- HfZrTi4N6 in P3m1, neutral N interstitial, 48-atom cell, from the pure elements: MS-PBEl (remark: doubtful: it includes the strain energy of another functional's geometry) formation energy E_f 4.48 eV
- tetragonal ZnAs₂ (zinc diarsenide) in I4₁22, tetragonal, neutral As self-interstitial, calculated in a cell of 24 atoms: r²SCAN maximum host-atom displacement 0.849 Å
- cubic Cs₂CdNiF₆ in Fm3̄m, cubic, Cd-site Ga, on 1 of 4 sublattice sites: AM05+U (remark: not the ground state) net magnetic moment of the simulation cell (spin only) 7 Bohr magnetons, largest on-site spin moment 1.846 Bohr magnetons
- CoAuSn4 in P4/mmm, (101) surface, 3.7 Å film: PET-OMat-S (machine-learned potential) specific surface energy 0.49 J/m²
- monoclinic GeSi₅ in P2/c, monoclinic, (001) surface, 12.3 Å film with H-terminated surfaces: HISS (remark: doubtful: the cells may differ in a second way, such as a distortion that only some of them made, so their differences needn't come from the stated change) electron affinity (EA) 3.55 eV
- tetragonal Y₅PtZn₄ in P4/mmm, tetragonal, (101) surface, 13.8 Å thick film: LDA average DOS within approximately ±0.2 eV of the Fermi level 1.015 states/eV per atom
- tetragonal Rb₂PdBr₄Cl₂ in I4/mmm, tetragonal, (101) surface, 17.6 Å thick film: sX-LDA ionization energy 6.94 eV
- MgCdGe in F-43m: r²SCAN average volume per atom 22.0 Å³ per atom
- polar orthorhombic zirconia, O-site H (4-fold site), 6.25% H substitution: TASK net magnetic moment of the simulation cell (spin only) 0.995 Bohr magnetons, largest on-site spin moment 0.203 Bohr magnetons
- hexagonal Mg₆PtGa₂ in P6̄2m, hexagonal, (101̄0) surface, 20.1 Å thick film: LDA (remark: doubtful: it includes the strain energy of another functional's geometry) specific surface energy 0.95 J/m²
- Hf2GeSb in P63/mmc, neutral Ge-on-Hf antisite, 32-atom cell: optB88-vdW average DOS within approximately ±0.4 eV of the Fermi level 0.451 states/eV per atom
- TaMo2CN2 in P-6m2, neutral Ta vacancy, 24-atom cell: GGA-PBEsol average DOS within approximately ±0.4 eV of the Fermi level 0.313 states/eV per atom